beta-Ga2O3 in #12, pair made of the hydrogen interstitial and a carbon-for-oxygen substitution (H_i–C_O), in its lowest form at each charge; r²SCAN (remark: its two charges lie on unlike sites or axes; not checked against measurements); (3+/+) charge transition level above the VBM 1.39 eV; pressure dependence of the (+3/+1) level above EV, d(ET − EV)/dP 2 meV/GPa; pressure coefficient of EC − ε(+3/+1) 43 meV/GPa
ZnO (zinc oxide), pair made of a missing oxygen atom and a nitrogen-for-oxygen substitution (v_O–N_O), in its lowest form at each charge; HSE06 (remark: not checked against measurements); (2+/+) charge transition level above the VBM 0.58 eV; pressure dependence of the (+2/+1) level above EV, d(ET − EV)/dP -16 meV/GPa; pressure coefficient of EC − ε(+2/+1) 32 meV/GPa
free-standing ML WSi2N4 with O incorporated on an interior N lattice site; rev-vdW-DF2 (remark: such values missed their lab check); (+/-) charge transition level above the VBM 1.33 eV; (+/-) charge transition level below the CBM 0.75 eV; absolute (+1/-1) transition level (vacuum level = 0) -4.01 eV
monoclinic HfO2 in P21/c, interstitial C, net spin 0 μB at charge +4 and 1 μB at charge +3, in a metastable form at charge +3; DD-r2SCAN (remark: one charge is never the lowest (negative U)); (4+/3+) charge transition level above the VBM 4.99 eV; (4+/3+) charge transition level below the CBM 1.59 eV
zinc-blende InP in F-43m, vanadium (V, which isn't a vacancy) on In's site; r2SCAN+rVV10 with HSE06 band edges (remark: less sure for a partly filled d or f shell; a charge may not be stable; this method missed its lab check); (+/0) charge transition level above the VBM 0.07 eV; donor ionization energy (+/0) 1.35 eV
Nb_W in free-standing monolayer 2H-WSe2 under 4% biaxial tensile strain; dielectric-dependent range-separated hybrid r2SCAN (remark: a charge is only barely stable; such values missed their lab check); (+/0) charge transition level above the VBM 0.03 eV; donor ionization energy (+/0) 1.93 eV; absolute (+1/0) transition level (vacuum level = 0) -5.82 eV
2H-WS2 in P63/mmc, Ni on W's site; HSE06 (remark: less sure for a partly filled d or f shell; a lower state may be missing; this method missed its lab check); acceptor ionization energy (0/-) 0.57 eV; (0/-) charge transition level below the CBM 1.02 eV
α-Si3N4 in P31c, interstitial Ti; HSE06 (remark: a lower state may be missing; less sure for a partly filled d or f shell; the host's gap may be too narrow; this method missed its lab check); (3+/2+) charge transition level above the VBM 0.48 eV; (3+/2+) charge transition level below the CBM 5.65 eV; (2+/+) charge transition level above the VBM 3.70 eV; (2+/+) charge transition level below the CBM 2.43 eV; (+/0) charge transition level above the VBM 4.58 eV; donor ionization energy (+/0) 1.55 eV
rhombohedral LiNbO3 in #161, hydrogen-for-oxygen substitution (H_O); DD-RSH-CAM (remark: this method missed its lab check); (3+/+) charge transition level above the VBM 4.03 eV; (3+/+) charge transition level below the CBM 2.27 eV; (+/0) charge transition level above the VBM 4.99 eV; donor ionization energy (+/0) 1.31 eV
3C-SiC, vanadium-for-carbon substitution; G0W0@r2SCAN + r2SCAN relaxation energies (remark: less sure for a partly filled d or f shell; an unsure finite-size correction; not converged with the cell's size; not checked against measurements); (3+/2+) charge transition level above the VBM 0.82 eV
GaAs (gallium arsenide), missing arsenic atom (v_As), in its lowest form at each charge; r²SCAN; (+/-) charge transition level above the VBM 0.55 eV; pressure dependence of the (+1/-1) level above EV, d(ET − EV)/dP -56 meV/GPa; pressure coefficient of EC − ε(+1/-1) 167 meV/GPa
rhombohedral AlF3, ruthenium-for-aluminum substitution (Ru_Al); DD-RSH-CAM (remark: less sure for a partly filled d or f shell; the host's gap may be too wide); (2+/+) charge transition level above the VBM 3.67 eV; (2+/+) charge transition level below the CBM 11.85 eV; (+/0) charge transition level above the VBM 6.39 eV; donor ionization energy (+/0) 9.13 eV; acceptor ionization energy (0/-) 9.92 eV; (0/-) charge transition level below the CBM 5.60 eV